Computed values

Task: estimate the r2SCAN meta-GGA result for LaCu<sub>4</sub>Ga<sub>6</sub> (P-6m2).
Answer: computed band gap 0.0 eV

Task: estimate the r2SCAN meta-GGA result for SrPtP (P-6m2).
Answer: computed band gap 0.0 eV

Task: estimate the HSE06 hybrid DFT result for Eu<sub>2</sub>(SO<sub>4</sub>)<sub>3</sub> (R-3c).
Answer: computed band gap 3.1 eV

Q: What does HSE06 hybrid DFT give for Sr<sub>2</sub>IrCuC (P4/mmm)?
A: The computed band gap is 0.0 eV.

Task: estimate the HSE06 hybrid DFT result for Sr<sub>3</sub>S<sub>2</sub>Cl<sub>2</sub> (C2/m).
Answer: computed band gap 4.3 eV

Task: estimate the HSE06 hybrid DFT result for CsNpGe<sub>2</sub>Br<sub>8</sub> (R-3).
Answer: computed band gap 3.0 eV

Q: What does HSE06 hybrid DFT give for CuF<sub>2</sub> (Pbcn)?
A: The computed band gap is 4.8 eV.

Task: estimate the HSE06 hybrid DFT result for Cs<sub>2</sub>VI<sub>4</sub>Br<sub>2</sub> (P-1).
Answer: computed band gap 1.0 eV

Q: What does HSE06 hybrid DFT give for NiP<sub>2</sub>O<sub>7</sub> (C2)?
A: The computed band gap is 1.4 eV.

Q: What does HSE06 hybrid DFT give for CoPdAu (P4/nmm)?
A: The computed band gap is 0.0 eV.

Task: estimate the HSE06 hybrid DFT result for TiPd<sub>2</sub>Au<sub>4</sub> (C2/m).
Answer: computed band gap 0.0 eV

Q: What does HSE06 hybrid DFT give for Fr<sub>4</sub>HgSb<sub>2</sub> (R-3m)?
A: The computed band gap is 1.0 eV.

Q: What does r2SCAN+rVV10 give for NaCdPSe<sub>4</sub> (I-4)?
A: The computed band gap is 2.3 eV.

Task: estimate the r2SCAN meta-GGA result for Y<sub>6</sub>Ni<sub>2</sub>In (Immm).
Answer: computed band gap 0.0 eV

Task: estimate the HSE06 hybrid DFT result for Ca7HfN6 (Ibam).
Answer: computed band gap 2.1 eV

Task: estimate the HSE06 hybrid DFT result for Mg2PtSn (Cmc21).
Answer: computed band gap 0.0 eV